Compound; Symmetry; Theory; Width of the photon-energy range with hyperbolic dispersion [eV]; Average interband ε₂ between 800 and 2500 nm
Zr2VRh; P4/mmm; r2SCAN meta-GGA; 0.00; 42